First-principles data

crystal  theory  remark  result
surface reaction SiBr$_{2}$Cl(ads) → SiBr$_{2}$(ads) + Cl(ads) on C49-TiSi$_{2}$(021) with Si termination (lattice parameters a < c < b)  rev-vdW-DF2  the saddle has no imaginary mode on a rigid slab; the barrier may be too low, as DFT didn't follow the whole path  breaking Cl-Si bond distance at the TS 2.88 angstrom; net charge on the adsorbate at the saddle point (Bader partitioning) -0.75 e; ZPE correction to E$_{a}$,fwd -0.03 eV
SiHCl$_{2}$* ⟶ SiHCl* + Cl* at the Ni-terminated (100) facet of δ-phase Ni$_{2}$Si (lattice constants b < a < c)  rev-vdW-DF2  -  breaking Cl-Si bond distance at the TS 2.51 angstrom; ν$_{imag}$ of the transition state (magnitude, slab frozen) 83 cm⁻¹; net charge on the adsorbate at the saddle point (Bader partitioning) -0.06 e; ZPE correction to E$_{a}$,fwd -0.02 eV
SiBrCl(a) → SiBr(a) + Cl(a) on the Si-terminated (10-12) face of TaSi$_{2}$  rev-vdW-DF2  the saddle is mainly another motion than the bond's breaking  breaking Cl-Si bond distance at the TS 2.16 angstrom; ν$_{imag}$ of the transition state (magnitude, slab frozen) 29 cm⁻¹; net charge on the adsorbate at the saddle point (Bader partitioning) -0.30 e; ZPE correction to E$_{a}$,fwd -0.01 eV
dissociation of surface-bound cyclo[CH(SiCl)CHCHCHCH] into cyclo[CH(Si)CHCHCHCH]* and Cl* on NbSi$_{2}$(10-12) terminated by Si  rev-vdW-DF2  the barrier may be too low, as DFT didn't follow the whole path  breaking Cl-Si bond distance at the TS 2.59 angstrom; ν$_{imag}$ of the transition state (magnitude, slab frozen) 17 cm⁻¹; net charge on the adsorbate at the saddle point (Bader partitioning) -1.72 e; ZPE correction to E$_{a}$,fwd -0.02 eV
surface decomposition of SiBr$_{3}$Cl* to SiBr$_{3}$* + Cl* on the Si termination of tetragonal-phase WSi$_{2}$(112)  rev-vdW-DF2  -  breaking Cl-Si bond distance at the TS 2.57 angstrom; ν$_{imag}$ of the transition state (magnitude, slab frozen) 116 cm⁻¹; net charge on the adsorbate at the saddle point (Bader partitioning) -0.61 e; ZPE correction to E$_{a}$,fwd -0.04 eV
the reaction SiClI* → SiI* + Cl* on Co/Si-terminated CoSi(100)  rev-vdW-DF2  -  breaking Cl-Si bond distance at the TS 2.25 angstrom; ν$_{imag}$ of the transition state (magnitude, slab frozen) 55 cm⁻¹; net charge on the adsorbate at the saddle point (Bader partitioning) -0.08 e; ZPE correction to E$_{a}$,fwd 0.00 eV
SiCl$_{3}$* → SiCl$_{2}$* + Cl* on Rh(111)  rev-vdW-DF2  -  breaking Cl-Si bond distance at the TS 2.39 angstrom; ν$_{imag}$ of the transition state (magnitude, slab frozen) 60 cm⁻¹; net charge on the adsorbate at the saddle point (Bader partitioning) 0.12 e; ZPE correction to E$_{a}$,fwd -0.01 eV